DFT results

r2SCAN run on TiMoGeC₃ (space group P3m1), ε_biax = +1.6% in the (0001) plane, all other strains zero finished: avg. NN distance rNN = 2.028 Å, shortest center-to-vertex distance in the Ge coordination polyhedron = 2.000 Å, distance from germanium to the furthest atom in its first coordination sphere = 2.114 Å
HLE17 run on MnFe2Ga (space group Fm-3m), on the lattice of MnFe2Si finished: calculated band-gap energy = 0.00 eV
LDA run on Ni₂PdSe₄ (space group Cmmm) finished: electronic density of states near the Fermi level (within about 0.4 eV) = 0.713 states/eV per atom
r²SCAN+D3(BJ)-ATM run on ordered LiGaS₁.₅Se₀.₅ (space group C2) finished: calculated band-gap energy = 3.35 eV
r²SCAN+SOC run on MoIrPt₈ (space group P4/m) (remark: doubtful: it includes the strain energy of another functional's geometry) finished: E_mix (ref. IrPt₄ and MoPt₄, both I4/m) = -25.61 meV/atom
PBEsol run on Si₃GeSn₂ (space group I4̄m2), biaxial ε∥ = +2%, (001) plane finished: strain energy = 6.500 meV/atom, avg. in-plane stress (+ = tension) = 2.036 GPa
GAM run on ordered Sn₀.₅Ge₀.₅ (space group R3̄m), biaxial ε∥ = -1%, (0001) plane finished: electronic density of states near the Fermi level (within about 0.2 eV) = 0.191 states/eV per atom, mean Fermi speed = 5.009 10⁵ m/s, strain energy = 1.580 meV/atom, avg. in-plane stress (+ = tension) = -0.817 GPa
HSE06 run on BaCuPF (space group P4/nmm), on the lattice of BaMnPF finished: lowest optical phonon frequency at Γ (imaginary shown as negative) = 55.65 cm^-1
GW (G₀W₀@r²SCAN) run on MgHg3Se4 (space group P-43m), on the lattice of MgHg3S4 finished: calculated direct gap Eg,dir = 1.047 eV
rigid-ion Morse (force field) run on Cu2O (space group Pn-3m), +3% shear strain between [110] and [001] finished: strain energy = 0.722 meV/atom, shear stress component = 0.599 GPa
SevenNet-l3i5 (machine-learned potential) run on YZnSi (space group I4₁md) finished: mean atomic volume = 19.9 Å3/atom
PBEsol run on Ni₆Zn₂C (space group Fm3̄m) (remark: doubtful) finished: intrinsic resistivity at 300 K = 13.2 micro-ohm cm
LDA run on Bi3SbS4Br4 (space group P1), -1.2% biaxial strain in the (100) plane finished: strain energy = 1.524 meV/atom, avg. in-plane stress (+ = tension) = -0.794 GPa
HSE06 run on Ti₂Pd₃Ag (space group P4mm), fixed Hf₂Pd₃Ag cell finished: calculated band-gap energy = 0.00 eV
MS0 run on BaRhCl₆ (space group R3̄m) finished: magnetization M = 0.12 μ_B/atom
HSE06 run on YZrF₆ (space group Fm3̄m), +1.5% strain along [110], no Poisson relaxation (remark: without LO-TO splitting) finished: highest phonon wavenumber at q = 0 (without LO–TO splitting) = 544 cm^-1
PBEsol run on IrCu2Zn (space group I4/mmm), on the lattice of IrRh2Zn finished: electronic density of states near the Fermi level (within about 0.2 eV) = 0.643 states/eV per atom, mean Fermi speed = 3.787 10⁵ m/s, Drude ħω_p (rms average over x, y and z) = 4.577 eV, intraband plasma energy for polarisation parallel to the basal plane = 4.643 eV, intraband plasma energy for polarisation parallel to the c axis = 4.442 eV, (ρλ)_avg over directions = 11.06 10⁻¹⁶ Ω m²
r2SCAN run on Hf2Mo2CN2 (space group Imm2), on the lattice of Hf2Nb2CN2 finished: avg. NN distance rNN = 2.175 Å, average distance from the Mo site to the atoms in its nearest-neighbour shell = 2.228 Å
HSE12s run on ordered Mg₀.₆Zn₀.₄Se₀.₄Te₀.₆ (space group Imm2), fixed Cd₃Zn₂Se₂Te₃ cell finished: calculated direct gap Eg,dir = 2.513 eV
r2SCAN run on Mg₃RhGa₂ (space group Immm), uniaxial strain ∥ [100]: -1% (remark: without LO-TO splitting) finished: highest phonon wavenumber at q = 0 (without LO–TO splitting) = 297 cm^-1
r2SCAN run on MgPt2Al (space group P4/mmm) finished: mass per unit volume = 12.43 g/cm³, avg. NN distance rNN = 2.700 Å, unit-cell parameter a = 4.089 Å, lattice constant c = 3.528 Å, average distance from the Pt site to its 8 nearest neighbors = 2.700 Å
PBEsol run on stannite-type Cu₂FeGeSe₄ finished: magnetization M = 0.00 μ_B/atom
PBEsol run on ordered La₂P₀.₅Sb₀.₅Bi (space group P2/m) finished: mean atomic volume = 32.5 Å3/atom
HSE06 run on InBiO4 (space group P2/c), on the lattice of YBiO4 finished: calculated band-gap energy = 0.81 eV
MVS run on CaCd₂Zn₂Te₅ (space group Imm2) finished: calculated band-gap energy = 2.44 eV
PET-MAD-S 1.6 (machine-learned potential) run on Ta₆CN₅ (space group P3̄1m) (remark: without LO-TO splitting) finished: highest phonon wavenumber at q = 0 (without LO–TO splitting) = 694 cm^-1
PBEsol run on PdNiGe (space group P4/nmm), -0.5% uniaxial strain along [001] finished: electronic density of states near the Fermi level (within about 0.2 eV) = 0.164 states/eV per atom, Drude ħω_p (rms average over x, y and z) = 3.396 eV, intraband plasma energy for polarisation parallel to the basal plane = 3.447 eV, intraband plasma energy for polarisation parallel to the c axis = 3.291 eV, (ρλ)_avg over directions = 26.87 10⁻¹⁶ Ω m², in-plane ρλ product = 25.40 10⁻¹⁶ Ω m²
PET-OMAD-S (machine-learned potential) run on marcasite-type ruthenium diantimonide (remark: without LO-TO splitting) finished: highest phonon wavenumber at q = 0 (without LO–TO splitting) = 241 cm^-1
r2SCAN run on ordered Mg₀.₅Hg₀.₅S (space group P3m1) finished: electron band mass = 0.15 mₑ
r2SCAN run on ordered Pb₂SnSTe₀.₅Se₁.₅ (space group C2) finished: maximum phonon frequency at Γ (simulation cell) = 180.9 cm^-1
PET-OMat-S (machine-learned potential) run on YInSc₂B₂N₆ (space group Cm) (remark: without LO-TO splitting) finished: highest phonon wavenumber at q = 0 (without LO–TO splitting) = 1343 cm^-1
LDA run on ordered Cs₀.₇₅K₀.₂₅HO (space group P1) (remark: doubtful) finished: hole effective mass (harmonic mean over directions) = 2.004 mₑ